gaseous Ge(O)Me (name: methyloxogermanium) was studied in ωB97M-V//ωB97X-D3(BJ), where its energy of the relaxed anion relative to the anion at the neutral geometry equals -0.21 eV.